Simulation summary

ordered AlSb0.75As0.25 (P-43m, No. 215), interstitial gold atom, chemically ordered alloy by r²SCAN+rVV10 (remark: this charge state isn't settled) => nearest-neighbour Au–Al distance, charge state 0 2.70 Å